Computed values

| Crystal | Symmetry | Theory | Density of states within about 0.2 eV of the Fermi level [states/eV per atom] | Drude plasma energy (mean over directions) [eV] | Resistivity times mean free path, ρλ (mean over directions) [10⁻¹⁶ Ω m²] |
|---|---|---|---|---|---|
| Pd4Si | Cmmm, orthorhombic | r²SCAN | 0.384 | 5.416 | 11.84 |